Ba2RuTaO6 in Fm-3m; revPBE; net magnetization: 0.10 μ_B/atom
isoferroplatinum (FePt3); PBE (remark: not the ground state); net magnetization: 1.09 μ_B/atom [measured: FePt3 (disordered, Fm-3m): saturation moment per atom 1 μB (disordered by plastic deformation, 24.9 at.% Fe)]
K2VCrF8 in P2/c, No. 13; r²SCAN; net magnetization: 0.42 μ_B/atom
Mg7V in Fm-3m; PBE (remark: not the ground state); net magnetization: 0.34 μ_B/atom
B2 cobalt monosilicide, +3.6% equibiaxial strain in (111); LDA; net magnetization: 0.25 μ_B/atom
Ba2FeSnO6 in Fm-3m, No. 225; PBE; net magnetization: 0.40 μ_B/atom
pyroxene CaMnGe2O6; r²SCAN; net magnetization: 0.00 μ_B/atom
PtNi6Al in P4/mmm, No. 123; PBEsol; net magnetization: 0.27 μ_B/atom